DFT results

* orthorhombic Ag$_{3}$VO$_{4}$ (silver orthovanadate) in Pmn2$_{1}$: DFT-r2SCAN mean Bader basin volume (Ag) 19.3 Å³, mean Bader basin volume (V) 7.5 Å³, mean Bader basin volume (O) 13.6 Å³
* tetragonal Ca1 Ir1 Mn1 P2 in I$\bar{4}$m2: DFT-r2SCAN mean Bader basin volume (Ca) 12.4 Å³, mean Bader basin volume (Mn) 11.2 Å³, mean Bader basin volume (Ir) 20.4 Å³, mean Bader basin volume (P) 17.8 Å³
* rhombohedral NiTiO$_{3}$ (nickel titanate) in R3c: r2SCAN+U mean Bader basin volume (Ni) 8.8 Å³, mean Bader basin volume (Ti) 7.0 Å³, mean Bader basin volume (O) 11.6 Å³
* hexagonal C2 Ge1 In1 Zr4 in P$\bar{6}$m2: DFT-r2SCAN mean Bader basin volume (Zr) 14.1 Å³, mean Bader basin volume (In) 29.2 Å³, mean Bader basin volume (Ge) 24.8 Å³, mean Bader basin volume (C) 14.8 Å³
* tetragonal Cu1 Ni1 Pd1 in I4mm: DFT-r2SCAN mean Bader basin volume (Ni) 11.1 Å³, mean Bader basin volume (Pd) 15.0 Å³, mean Bader basin volume (Cu) 11.2 Å³
* monoclinic Ga2 Ge2 O7 in C2/m: DFT-r2SCAN mean Bader basin volume (Ga) 7.7 Å³, mean Bader basin volume (Ge) 6.9 Å³, mean Bader basin volume (O) 13.5 Å³
* orthorhombic Os1 Si3 Th2 in Fmmm: DFT-r2SCAN mean Bader basin volume (Th) 22.1 Å³, mean Bader basin volume (Os) 24.9 Å³, mean Bader basin volume (Si) 18.5 Å³
* tetragonal B2 Fe5 Hf2 Mo1 in P4/mbm: DFT-r2SCAN mean Bader basin volume (Hf) 12.0 Å³, mean Bader basin volume (Mo) 14.8 Å³, mean Bader basin volume (Fe) 11.9 Å³, mean Bader basin volume (B) 8.8 Å³
* orthorhombic Nb1 Ta11 in Cmmm: DFT-r2SCAN mean Bader basin volume (Ta) 18.2 Å³, mean Bader basin volume (Nb) 16.9 Å³
* orthorhombic C1 Gd1 Ru2 Si1 in Cmcm: DFT-r2SCAN mean Bader basin volume (Gd) 15.8 Å³, mean Bader basin volume (Ru) 17.2 Å³, mean Bader basin volume (Si) 13.5 Å³, mean Bader basin volume (C) 11.9 Å³
* Sc2In3UTe6 in C2/m: r2SCAN+rVV10 mean Bader basin volume (Sc) 12.3 Å³, mean Bader basin volume (In) 29.0 Å³, mean Bader basin volume (U) 24.0 Å³, mean Bader basin volume (Te) 41.0 Å³
* monoclinic O6 Pb3 W1 in P2$_{1}$/c: r2SCAN+rVV10 mean Bader basin volume (Pb) 25.4 Å³, mean Bader basin volume (W) 9.1 Å³, mean Bader basin volume (O) 14.1 Å³
* Sr2La4Mg2RuO12 in P4/nmm: DFT-r2SCAN mean Bader basin volume (Sr) 16.1 Å³, mean Bader basin volume (La) 18.3 Å³, mean Bader basin volume (Mg) 4.1 Å³, mean Bader basin volume (Ru) 10.2 Å³, mean Bader basin volume (O) 13.5 Å³
* orthorhombic Ba1 Ca2 Mn1 Se4 in Cmcm: r2SCAN+rVV10 mean Bader basin volume (Ba) 27.8 Å³, mean Bader basin volume (Ca) 13.9 Å³, mean Bader basin volume (Mn) 14.0 Å³, mean Bader basin volume (Se) 37.4 Å³
* hexagonal B2 Fe3 Sc1 in P6/mmm: DFT-r2SCAN mean Bader basin volume (Sc) 10.2 Å³, mean Bader basin volume (Fe) 11.6 Å³, mean Bader basin volume (B) 9.6 Å³
* trigonal Bi1 O6 Sb1 Ti1 in P$\bar{3}$1c: DFT-r2SCAN mean Bader basin volume (Bi) 17.9 Å³, mean Bader basin volume (Ti) 6.8 Å³, mean Bader basin volume (Sb) 8.9 Å³, mean Bader basin volume (O) 14.0 Å³